DFT results

PBEsol gives GaBO2S (Ima2) (+2.4% shear strain between [010] and [001]) a mean distance to the nearest neighbour of 1.668 Å, a shortest distance from B to its first shell of neighbours of 1.366 Å and a longest distance from B to its first shell of neighbours of 1.414 Å.